{"compound": "ZnInGaO₄", "space_group": "R3m, no. 160", "system": "B_Ga defect, ordered cell, neutral defect density 1e20 cm⁻³", "method": "HSE06 (partly with r2SCAN force constants) + T-matrix and Boltzmann transport", "remark": "the same calculation in r2SCAN missed its lab check; the real, disordered material conducts heat much less well", "mean phonon-defect scattering rate from the mass change alone (1.5 THz) [ns⁻¹]": 0.32, "mean phonon-defect scattering rate from the mass change alone (3 THz) [ns⁻¹]": 1.0, "mean phonon-defect scattering rate from the mass change alone (4 THz) [ns⁻¹]": 3.5}